First-principles data

Task: estimate the vdW-DF3-opt2 result for orthorhombic intermetallic TiTaNbMo3 (#35).
Answer: volume 16.3 Å³/atom

Task: estimate the r2SCAN+SOC result for Co2NbSi2 (I4/mmm).
Answer: volume 12.6 Å³/atom

Q: What does r2SCAN give for trigonal Zn4Hg2S3Te3 (#156)?
A: The volume is 26.1 Å³/atom.

Q: What does HSE06 give for monoclinic ordered CdS0.75Se0.25 (#8)?
A: The calculated band gap is 1.94 eV.

Q: What does PBEsol give for tetragonal intermetallic Ti3MoRh2 (#123)?
A: The resistivity times mean free path, ρλ (in the basal plane) is 11.00 10⁻¹⁶ Ω m², the resistivity times mean free path, ρλ (along c) is 19.00 10⁻¹⁶ Ω m², the Poisson's ratio (Hill average) is 0.367, the longitudinal speed of sound in a polycrystal is 5.770 km/s, the transverse speed of sound in a polycrystal is 2.646 km/s and the elastic Debye temperature is 362.3 K.

Task: estimate the SG4 result for trigonal SnK2STe2 (#156).
Answer: volume 31.5 Å³/atom

Task: estimate the LDA result for monoclinic tantalum sulfide TaS2 (#8).
Answer: density of states within about 0.4 eV of the Fermi level 0.637 states/eV per atom

Q: What does PBEsol give for tetragonal Pt2SrB2C (#139)?
A: The elastic constant C33 is 316.1 GPa, the elastic constant C44 is 66.34 GPa, the Drude plasma energy (mean over directions) is 3.774 eV, the Drude plasma energy (in the basal plane) is 3.582 eV, the Drude plasma energy (along c) is 4.131 eV and the resistivity times mean free path, ρλ (mean over directions) is 25.73 10⁻¹⁶ Ω m².